Calculated properties

compound; space group; system; method; remark; E_form [eV atom⁻¹]
Bi4SeS; P-3m1; -; DFT-LDA; doubtful: it includes the strain energy of another functional's geometry; -0.2
VSi; Cmmm; -; DFT (PBEsol); doubtful: it includes the strain energy of another functional's geometry; -0.4
Ni2SeO; P4/mmm; -; DFT (PBEsol); -; -0.1
lithium germanide Li13Ge5; P-3m1; -; PET-OMAD-S (machine-learned potential); -; -0.4
ordered W0.5Mo0.5; Cmmm; -; DFT (PBE); -; 0.0
Pt-Ag compound PtAg; Pm-3m; -; TPSS; -; 0.2
tantalum niobium phosphide TaNb2P3; Cm; ordering with Cm symmetry, 50% of pairs unlike; PET-OMat-S (machine-learned potential); -; -1.0
Hf2S3Te; P3m1; -; r2SCAN+rVV10; doubtful: it includes the strain energy of another functional's geometry; -1.6
TiTaCSi; R3m; -; WC; doubtful: it includes the strain energy of another functional's geometry; -0.6
PtCuGa6; P-6m2; -; DFT-LDA; doubtful: it includes the strain energy of another functional's geometry; -0.1
AsGaAlP3; Imm2; -; PET-MAD-S 1.6 (machine-learned potential); -; -0.1
SrZrPd4Si4; P4mm; -; DFT (PBE); -; -0.7